DFT results

When calcium incorporated on the indium sublattice (Ca_In) in InSb-I is calculated with r2SCAN+rVV10, the nearest-neighbour distance d_NN of Ca (neighbour: Sb), charge 0 is 2.97 angstrom, the off-centre displacement of the Ca atom at charge 0 is 0.84 angstrom, the nearest-neighbour distance d_NN of Ca (neighbour: Sb), charge -1 is 3.05 angstrom and the off-centre displacement of the Ca atom at charge -1 is 2.40 angstrom.